Simulation summary

With r2SCAN+U, we obtain for a (21-31)-oriented surface of lanthanum molybdenum oxide La3MoO6 [R-3, no. 148] an E_vac − E_VBM of 3.63 eV.

Calculations on intermetallic La3Ni3Sn [P63/m, no. 176] with DFT (r2SCAN) yield a volume per atom of 24.5 Å^3/atom.

With r2SCAN+rVV10, we obtain for Sr3SbAs [P21/c, no. 14] a volume per atom of 35.1 Å^3/atom.

Calculations on the hafnium selenide HfSe [P4/nmm, no. 129] with DFT (r2SCAN) yield a volume per atom of 20.3 Å^3/atom.

Calculations on the terbium nickel silicide TbNi2Si2 [I4/mmm, no. 139] with DFT (r2SCAN) yield a ΔH_f of -0.88 eV per atom.

With r2SCAN+rVV10, we obtain for the (11-20) surface of SbTe2 [P-3m1] (remark: perhaps lowered by a distortion) a surface energy γ of 0.29 J/m2.

Calculations on intermetallic ScNbNi2Sn2 [I-42d, no. 122] with DFT (r2SCAN) yield a calculated min. direct gap of 0.74 eV.

With DFT (r2SCAN), we obtain for beta-DyAl3 a ΔH_f of -0.47 eV per atom.

Calculations on a neutral Ir vacancy in MnIr2 [Cm] with DFT (r2SCAN) yield a change in total supercell magnetisation on introducing a vacancy of 0.24 Bohr magnetons.

With DFT (r2SCAN), we obtain for chalcopyrite ZnSnAs2 [I-42d] a net spin moment of 0.00 μB per atom.

Calculations on the magnesium mercury telluride MgHg4Te5 [I-4m2, no. 119] with r2SCAN+rVV10 yield a volume per atom of 34.5 Å^3/atom.

Calculations on SrGeO3 [P212121] with DFT (r2SCAN) yield a net spin moment of 0.00 μB per atom.